Calculated properties

ScAlN₂ (P3m1, #156), -4.5% biaxial strain in the (0001) plane, other dimensions held / DFT (PBEsol) / nearest-neighbor distance averaged over all atoms: 1.885 Å / shortest Al–neighbor distance in the first coordination shell: 1.840 Å / distance from Al to its farthest first-shell neighbor: 1.901 Å
In₃AlAs₄ (P4̄m2, #115), on the lattice of In3AlP4 / DFT (PBEsol) / nearest-neighbor distance averaged over all atoms: 2.482 Å / mean distance d_avg of the 4 nearest atoms from the As site: 2.501 Å